orthorhombic Hf₀.₅Zr₀.₅O₂ sandwiched between two TiN(111) electrodes with 5.6 extra O/nm², Ti atom (bonded to 3 O at 2.04 to 2.20 Å and 3 N at 2.07 to 2.14 Å; bonded to the added O; in the electrode's outer plane that the polarization points away from) at interstitial O (1.5 Å into the orthorhombic Hf0.5Zr0.5O2 from the electrode's outer plane that the polarization points away from) in a stack
functional: r2SCAN ΔSCF
remark: atoms' shifts narrowly missed their lab check; one small model of the interface; the oxide has a head-to-head domain wall; includes a wider rearrangement of the stack; atoms move off their sites
change in the same atom's Ti 2p binding energy on introducing the defect: 0.08 eV